DFT results

With PBE, we obtain for a neutral F vacancy in perovskite potassium nickel trifluoride (space group Pm-3m, no. 221) (40 atoms/cell) (remark: doubtful: the cell isn't fully relaxed) a calculated E_gap (HOMO-LUMO) of 0.110 eV.
With PBEsol, we obtain for In7P5As2 (space group Cm) a calculated E_gap (HOMO-LUMO) of 0.164 eV.
With PBE+D3(BJ), we obtain for Pb replacing In (site 1 of 2) in gamma-indium monoselenide (space group R3m, no. 160) (1 out of 14) a calculated E_gap (HOMO-LUMO) of 0.000 eV.
Calculations on Ga replacing Si (site 1 of 3) in PbSiC2 (space group P3m1, no. 156) (16.7% Ga doping) with BLYP+D3 yield a calculated E_gap (HOMO-LUMO) of 0.000 eV.
Calculations on N substituting for O in geikielite (MgTiO3) (space group R-3) (16.7% N) with HSEsol yield a calculated E_gap (HOMO-LUMO) of 2.219 eV, a net magnetic moment of the simulation cell (spin only) of 1 Bohr magnetons and a highest spin moment of any atom of 0.566 Bohr magnetons.
With HSE06, we obtain for PtPdTe4 (space group P21/c, no. 14) a calculated E_gap (HOMO-LUMO) of 0.035 eV.
With PBEsol, we obtain for Ti replacing Y in YSc2N3 (space group Pmmm, no. 47) (1 out of 4) a calculated E_gap (HOMO-LUMO) of 0.000 eV.
Calculations on P replacing O (site 2 of 10) in MgGe2O5 (space group Pc, no. 7) (1 out of 20) with HSE06@PBE yield a calculated E_gap (HOMO-LUMO) of 1.666 eV, a net magnetic moment of the simulation cell (spin only) of 1 Bohr magnetons and a highest spin moment of any atom of 0.287 Bohr magnetons.
With rev-vdW-DF2, we obtain for I replacing S (next to 3 Sn) in TiSn3S8 (space group R-3m, no. 166) (12.5% I doping) a calculated E_gap (HOMO-LUMO) of 0.000 eV.
With PBE, we obtain for As replacing Ge (site 7 of 8) in SnGe4Si (space group P3m1, no. 156) (1 out of 24) a calculated E_gap (HOMO-LUMO) of 0.000 eV.
With PBE, we obtain for a neutral Sb-on-P antisite in GaAlPSb (space group P3m1, no. 156) (36 atoms/cell) a calculated E_gap (HOMO-LUMO) of 0.000 eV.
With PBE, we obtain for Zn replacing In (next to 2 As and 2 Sb) in In3AsSb2 (space group Imm2, no. 44) (16.7% Zn doping) a calculated E_gap (HOMO-LUMO) of 0.000 eV.
With HSE06, we obtain for Nb replacing Mo (site 2 of 4) in Mo4S3Se5 (space group P3m1, no. 156) (1 out of 12) a calculated E_gap (HOMO-LUMO) of 0.000 eV.
With PBE+D3(BJ), we obtain for a neutral In-on-Tl antisite (site 2 of 2) in TlInN2 (space group P3m1, no. 156) (32 atoms/cell) a calculated E_gap (HOMO-LUMO) of 0.000 eV.
With PBE, we obtain for Bi replacing Ge in germanium monosulfide (GeS) (space group R3m, no. 160) (doped at 1 in 16, biaxially strained by -3% in the (0001) plane) a calculated E_gap (HOMO-LUMO) of 0.000 eV.
Calculations on a neutral P vacancy (next to 3 B and 1 Ga) in GaBP2 (space group R3m, no. 160) (+1% biaxial strain in the (0001) plane (cubic {111}), 28-atom supercell) with LDA yield a calculated E_gap (HOMO-LUMO) of 0.000 eV.
Calculations on Sb substituting for S (3-fold site) in Bi2S3 (space group R-3m) (16.7% Sb) with r2SCAN+D3(BJ) yield a calculated E_gap (HOMO-LUMO) of 0.000 eV.
Calculations on As replacing Se (site 1 of 4) in SnPtS2Se2 (space group P3m1, no. 156) (1 out of 12) with r2SCAN+D3(BJ) yield a calculated E_gap (HOMO-LUMO) of 0.000 eV.
With PBE+D3, we obtain for a neutral Sb vacancy in rhombohedral antimony selenide (35 atoms/cell) a calculated E_gap (HOMO-LUMO) of 0.000 eV.
With r2SCAN, we obtain for As replacing S (site 2 of 2) in Hg5S4Te (space group I-4m2, no. 119) (12.5% As doping) a calculated E_gap (HOMO-LUMO) of 0.000 eV.
Calculations on As substituting for S (site 2 of 5) in ZrSn2S5Se (space group P3m1) (20% As) with PBE+D3(BJ) yield a calculated E_gap (HOMO-LUMO) of 0.000 eV.
With PBEsol, we obtain for Al substituting for Ge (site 4 of 4) in SiGe7 (space group Cmm2) (under -1% of biaxial strain in the (110) plane, 1 in 28) a calculated E_gap (HOMO-LUMO) of 0.000 eV.
With HSEsol, we obtain for Se replacing Br in potassium tetrabromopalladate(II) (K2PdBr4) (space group P4/mmm, no. 123) (1 out of 16) a calculated E_gap (HOMO-LUMO) of 1.257 eV, a net magnetic moment of the simulation cell (spin only) of 1 Bohr magnetons and a highest spin moment of any atom of 0.386 Bohr magnetons.
Calculations on Si replacing B (4-fold site) in B3PN2 (space group Cmc21, no. 36) (16.7% Si doping) with SCAN yield a calculated E_gap (HOMO-LUMO) of 0.000 eV.
With HSE06@PBE, we obtain for cesium hexachlorostannate (Cs2SnCl6) (space group Fm-3m, no. 225) a calculated E_gap (HOMO-LUMO) of 3.871 eV.
Calculations on neutral interstitial Sn in ZrTiSn2S8 (space group C2/m, no. 12) (24 atoms/cell) with PBEsol yield a calculated E_gap (HOMO-LUMO) of 0.000 eV.
With r2SCAN, we obtain for BiSb3SeTe5 (space group Cm) a calculated E_gap (HOMO-LUMO) of 0.122 eV.
Calculations on Se replacing P in Ga4PN3 (space group P-43m, no. 215) (1 out of 4) with r2SCAN yield a calculated E_gap (HOMO-LUMO) of 0.000 eV.
Calculations on N replacing O (next to 3 Cd and 1 Zn) in CdZn2O3 (space group P63mc, no. 186) (1 out of 18) with PBE yield a calculated E_gap (HOMO-LUMO) of 0.000 eV.
Calculations on Te replacing I in double perovskite Ba2AgO6I (1 out of 4) with PBE yield a calculated E_gap (HOMO-LUMO) of 0.000 eV.
Calculations on In2Ga4Sb3As3 (space group P3m1, no. 156) with HSE06 (remark: doubtful: the step to a band edge, which was taken from another method's bands, may not hold here) yield a calculated E_gap (HOMO-LUMO) of 0.000 eV.
Calculations on a neutral P vacancy in zinc-blende gallium phosphide (space group F-43m, no. 216) (32 atoms/cell) with PBE+D3(BJ) yield a calculated E_gap (HOMO-LUMO) of 0.000 eV.